We ran r²SCAN on an O atom (bonded to 1 In and 3 Zn; 2.56 Å from the defect) at an O vacancy with one H 2.8 Å away (charge -1; as H on metal; the missing O was bonded to 2 In and 1 Zn; the metals nearest to the vacant site are In at 1.8 Å, Zn at 1.9 Å, In at 2.5 Å, Zn at 2.7 Å and In at 3.6 Å) in amorphous In-Zn mixed oxide with a molar In-to-Zn ratio of 5:1 (remark: such values missed their lab check; a learned potential made the glass; it may ionize in a larger cell; metals trap two of the electrons, and in HSE06 such forms are almost never as stable as charge +1) and found that its nuclear quadrupole coupling constant C_Q of ¹⁷O is 0.88 MHz and its asymmetry ηQ of the quadrupole coupling tensor is 0.36.
We ran LAK on r2SCAN geometries on an O atom (bonded to 2 Ga and 1 Zn; 3.64 Å from the defect) (the higher in coupling of 2 such) at interstitial H (charge -1; as H on metal; nearest metals Zn at 1.6 Å, Ga at 1.9 Å, Ga at 2.9 Å, Ga at 2.9 Å and Ga at 3.0 Å) in amorphous Ga-Zn oxide (Ga:Zn = 2:1) (remark: such values missed their lab check; a learned potential made the glass; usually not the lowest form at this charge) and found that its nuclear quadrupole coupling constant C_Q of ¹⁷O is 4.49 MHz.
When an O atom (bonded to 1 In and 2 Ga at 1.91 to 2.11 Å) in amorphous In-Ga oxide (In:Ga = 1:1) (defect-free, quenched sample 7) is calculated with HSE06 on r2SCAN geometries (remark: such values missed their lab check; a learned potential made the glass), the nuclear quadrupole coupling constant C_Q of ¹⁷O is 4.30 MHz.
When an O atom (bonded to 4 Zn; 3.28 Å from the defect) at an O vacancy holding one H (charge +1; as H on metal; the missing O was bonded to 1 In and 3 Zn; nearest metals In at 2.0 Å, Zn at 2.1 Å, Zn at 2.3 Å, Zn at 3.1 Å and Zn at 3.2 Å) in amorphous In-Zn mixed oxide with a molar In-to-Zn ratio of 1:5 is calculated with r²SCAN (remark: such values missed their lab check; a learned potential made the glass), the nuclear quadrupole coupling constant C_Q of ¹⁷O is 4.37 MHz and the asymmetry ηQ of the quadrupole coupling tensor is 0.30.
We ran HSE06 on r2SCAN geometries on an O atom (bonded to 4 Zn; 2.55 Å from the defect) at an O vacancy holding one H (charge -1; as H on metal; the missing O was bonded to 2 Ga and 2 Zn; nearest metals Ga at 1.1 Å, Ga at 1.7 Å, Zn at 2.3 Å, Zn at 2.4 Å and Zn at 3.5 Å) in amorphous Ga-Zn mixed oxide with a molar Ga-to-Zn ratio of 1:1 (remark: such values missed their lab check; a learned potential made the glass; metals trap two of the electrons) and found that its nuclear quadrupole coupling constant C_Q of ¹⁷O is -3.45 MHz.
We ran r²SCAN on an O atom (bonded to 3 Ga and 1 Zn at 1.87 to 2.12 Å) in amorphous Ga-Zn mixed oxide with a molar Ga-to-Zn ratio of 5:1 (defect-free, quenched sample 4) (remark: such values missed their lab check; a learned potential made the glass) and found that its nuclear quadrupole coupling constant C_Q of ¹⁷O is -2.34 MHz and its asymmetry ηQ of the quadrupole coupling tensor is 0.46.
When an O atom (bonded to 2 In and 1 Ga at 1.90 to 2.26 Å) in amorphous In-Ga mixed oxide with a molar In-to-Ga ratio of 1:5 (defect-free, quenched sample 6) is calculated with HSE06 on r2SCAN geometries (remark: such values missed their lab check; a learned potential made the glass), the nuclear quadrupole coupling constant C_Q of ¹⁷O is 5.20 MHz.
When an O atom (bonded to 3 In; 3.77 Å from the defect) at an O vacancy (charge +2; the missing O was bonded to 3 In; nearest metals In at 1.9 Å, In at 2.2 Å, In at 2.5 Å, In at 3.0 Å and In at 3.2 Å) in amorphous In-Zn mixed oxide with a molar In-to-Zn ratio of 2:1 is calculated with r²SCAN (remark: such values missed their lab check; a learned potential made the glass), the nuclear quadrupole coupling constant C_Q of ¹⁷O is 5.88 MHz and the asymmetry ηQ of the quadrupole coupling tensor is 0.39.
When an O atom (bonded to 2 In, 1 Ga and 1 Zn at 2.06 to 2.17 Å) in a-In–Ga–Zn–O with cation ratio In:Ga:Zn = 2:1:2 (defect-free, quenched sample 7) is calculated with HSE06 on r2SCAN geometries (remark: such values missed their lab check; a learned potential made the glass), the nuclear quadrupole coupling constant C_Q of ¹⁷O is -3.16 MHz.
We ran HSE06 on r2SCAN geometries on an O atom (bonded to 1 In, 2 Ga and 1 Zn at 1.88 to 2.18 Å) in a-In–Ga–Zn–O with cation ratio In:Ga:Zn = 1:2:1 (defect-free, quenched sample 8) (remark: such values missed their lab check; a learned potential made the glass) and found that its nuclear quadrupole coupling constant C_Q of ¹⁷O is 3.84 MHz.
We ran r²SCAN on an O atom (bonded to 3 In and 1 Zn; 3.81 Å from the defect) at an O vacancy with one H 2.5 Å away (charge -1; as H on metal; the missing O was bonded to 4 In; the metals nearest to the vacant site are In at 1.9 Å, In at 2.0 Å, In at 2.5 Å, In at 2.7 Å and Ga at 3.6 Å) in amorphous InGaZnO4 of low density (5.53 g/cm³) (remark: such values missed their lab check; a learned potential made the glass; metals trap two of the electrons, and in HSE06 such forms are almost never as stable as charge +1; includes a lasting rearrangement of the glass) and found that its nuclear quadrupole coupling constant C_Q of ¹⁷O is 1.05 MHz and its asymmetry ηQ of the quadrupole coupling tensor is 0.46.
We ran HSE06 on r2SCAN geometries on an O atom (bonded to 1 In and 2 Ga at 1.90 to 2.18 Å) in a-In–Ga–Zn–O with cation ratio In:Ga:Zn = 1:4:1 (defect-free, quenched sample 5) (remark: such values missed their lab check; a learned potential made the glass) and found that its nuclear quadrupole coupling constant C_Q of ¹⁷O is 4.60 MHz.
When an O atom (bonded to 2 In and 2 Zn at 1.92 to 2.40 Å) in amorphous In-Zn mixed oxide with a molar In-to-Zn ratio of 1:2 (defect-free, quenched sample 7) is calculated with HSE06 on r2SCAN geometries (remark: such values missed their lab check; a learned potential made the glass; the sign means little, as η is near 1), the nuclear quadrupole coupling constant C_Q of ¹⁷O is 2.95 MHz.
We ran HSE06 on r2SCAN geometries on an O atom (bonded to 2 In and 1 Ga at 1.79 to 2.43 Å) in amorphous In-Ga oxide (In:Ga = 2:1) (defect-free, quenched sample 3) (remark: such values missed their lab check; a learned potential made the glass) and found that its nuclear quadrupole coupling constant C_Q of ¹⁷O is 5.62 MHz.
We ran HSE06 on r2SCAN geometries on an O atom (bonded to 4 Zn; 3.55 Å from the defect) at an O vacancy (charge +2; the missing O was bonded to 1 Ga and 2 Zn; nearest metals Zn at 2.1 Å, Zn at 2.3 Å, Ga at 2.9 Å, Zn at 3.1 Å and Zn at 3.2 Å) in amorphous In-Ga-Zn oxide (In:Ga:Zn = 1:1:4) (remark: such values missed their lab check; a learned potential made the glass) and found that its nuclear quadrupole coupling constant C_Q of ¹⁷O is 1.20 MHz.
When an O atom (bonded to 2 In and 2 Ga; 2.89 Å from the defect) at interstitial H (charge +1; as a hydroxyl; nearest metals Ga at 2.4 Å, In at 2.6 Å, Ga at 2.7 Å, Ga at 2.7 Å and In at 3.2 Å) in a-In–Ga–Zn–O with cation ratio In:Ga:Zn = 3:2:1 is calculated with LAK on r2SCAN geometries (remark: such values missed their lab check; a learned potential made the glass), the nuclear quadrupole coupling constant C_Q of ¹⁷O is 2.80 MHz.
We ran r²SCAN on an O atom (bonded to 1 In and 3 Zn; 3.41 Å from the defect) at interstitial H (charge -1; as a hydroxyl; nearest metals Zn at 2.5 Å, Zn at 2.6 Å, Zn at 2.7 Å, Zn at 2.7 Å and Zn at 2.8 Å) in amorphous In-Zn oxide (In:Zn = 1:3) (remark: such values missed their lab check; a learned potential made the glass; it may ionize in a larger cell; metals trap two of the electrons, and in HSE06 such forms are almost never as stable as charge +1; includes a lasting rearrangement of the glass; the sign means little, as η is near 1) and found that its nuclear quadrupole coupling constant C_Q of ¹⁷O is -1.79 MHz and its asymmetry ηQ of the quadrupole coupling tensor is 0.96.
We ran LAK on r2SCAN geometries on an O atom (bonded to 4 In; 3.90 Å from the defect) at an O vacancy (charge +2; the missing O was bonded to 4 In; nearest metals In at 2.5 Å, In at 2.6 Å, In at 2.7 Å, In at 2.8 Å and Ga at 2.9 Å) in amorphous In-Ga oxide (In:Ga = 3:1) (remark: such values missed their lab check; a learned potential made the glass) and found that its nuclear quadrupole coupling constant C_Q of ¹⁷O is 2.46 MHz.
When an O atom (bonded to 2 In and 2 Zn at 1.93 to 2.19 Å) in a-In–Ga–Zn–O with cation ratio In:Ga:Zn = 2:1:3 (defect-free, quenched sample 7) is calculated with HSE06 on r2SCAN geometries (remark: such values missed their lab check; a learned potential made the glass; the sign means little, as η is near 1), the nuclear quadrupole coupling constant C_Q of ¹⁷O is 2.50 MHz.
We ran HSE06 on r2SCAN geometries on an O atom (bonded to 2 In and 2 Ga; to 2 In, 1 Ga and 1 Zn without the defect; 2.57 Å from the defect) at interstitial H (charge -1; as H on metal; nearest metals In at 1.8 Å, Zn at 1.9 Å, Ga at 2.3 Å, In at 2.6 Å and In at 3.5 Å) in amorphous In-Ga-Zn oxide (In:Ga:Zn = 2:3:1) (remark: such values missed their lab check; a learned potential made the glass; usually not the lowest form at this charge; includes a lasting rearrangement of the glass) and found that its nuclear quadrupole coupling constant C_Q of ¹⁷O is -2.47 MHz.
When an O atom (bonded to 2 In and 2 Zn; 3.05 Å from the defect) at an O vacancy holding one H (charge +1; as H on metal; the missing O was bonded to 1 In and 2 Zn; nearest metals Zn at 1.8 Å, In at 2.1 Å, Zn at 2.4 Å, Zn at 3.4 Å and Zn at 3.5 Å) in amorphous In-Zn mixed oxide with a molar In-to-Zn ratio of 1:1 is calculated with LAK on r2SCAN geometries (remark: such values missed their lab check; a learned potential made the glass; the structure isn't a minimum in HSE06), the nuclear quadrupole coupling constant C_Q of ¹⁷O is 1.42 MHz.
When an O atom (bonded to 3 Ga; 3.01 Å from the defect) at an O vacancy (charge +2; the missing O was bonded to 2 Ga and 2 Zn; nearest metals Zn at 2.1 Å, Ga at 2.5 Å, Ga at 2.6 Å, Ga at 2.6 Å and Zn at 2.7 Å) in amorphous Ga-Zn mixed oxide with a molar Ga-to-Zn ratio of 1:2 is calculated with r²SCAN (remark: such values missed their lab check; a learned potential made the glass), the nuclear quadrupole coupling constant C_Q of ¹⁷O is -5.29 MHz and the asymmetry ηQ of the quadrupole coupling tensor is 0.84.
We ran HSE06 on r2SCAN geometries on an O atom (bonded to 3 In; 3.01 Å from the defect) at an O vacancy holding one H (charge +1; as H on metal; the missing O was bonded to 3 Ga; nearest metals Ga at 1.6 Å, Ga at 2.8 Å, Ga at 2.9 Å, In at 3.1 Å and Ga at 3.5 Å) in amorphous In-Ga mixed oxide with a molar In-to-Ga ratio of 1:2 (remark: such values missed their lab check; a learned potential made the glass) and found that its nuclear quadrupole coupling constant C_Q of ¹⁷O is 5.96 MHz.
When an O atom (bonded to 4 In; 3.75 Å from the defect) at an O vacancy holding one H (charge -1; as H on metal; the missing O was bonded to 4 In; nearest metals In at 1.7 Å, In at 1.9 Å, In at 2.6 Å, In at 2.6 Å and In at 4.0 Å) in a-In–Ga–Zn–O with cation ratio In:Ga:Zn = 10:1:1 is calculated with LAK on r2SCAN geometries (remark: such values missed their lab check; a learned potential made the glass; it may ionize in a larger cell; metals trap two of the electrons, and in HSE06 such forms are almost never as stable as charge +1), the nuclear quadrupole coupling constant C_Q of ¹⁷O is -2.99 MHz.